First-principles data

Si replacing Ru at the Σ9 (221) symmetric tilt boundary about [1-10] in CsCl-type RuAl, on a Ru site at a distance of 1.6 Å from the grain boundary plane, 1 solute atom per 0.80 nm² of boundary
functional: r²SCAN
remark: not checked against measurements; the solute relaxes over 1 Å off that site
segregation energy from a substitutional site in bulk RuAl (negative if bound): -1.10 eV